Simulation summary

We ran optB88-vdW//rev-vdW-DF2 on the reaction Ru(C2H5)Cp(CO)2* → Ru(cyclo[CCHCHCHCH])(C2H5)(CO)2* + H* on Ru(0001) precovered with 3.1 C2H5 per nm² (lateral cell area: 1.59 nm²) (remark: the same calculation in rev-vdW-DF2 missed its lab check on clean surfaces' barriers) and found that its activation barrier from the adsorbed reactant is 0.67 eV, its energy of the transition state relative to the gas-phase reactant is -2.08 eV and its energy of the transition state less that on the clean surface, both relative to the gas is 0.26 eV. We ran PBE0-D3(BJ)//ωB97X-D3(BJ) on the gas-phase DEA reaction ReO3(OH) + e⁻ → ReO2(OH)⁻ + O (remark: not checked against measurements) and found that its thermochemical threshold energy at 0 K is 4.07 eV.